DFT results

Calculations on ordered Hg0.25Zn0.75S (P3m1) (-2% biaxial strain in the (0001) plane) with evGW0@r²SCAN yield a calculated band gap of 2.0 eV.
Calculations on HfSn2 (Cmcm) (+4.5% shear strain between [001] and [010]) with DFT (LDA) yield a calculated band gap of 0.0 eV.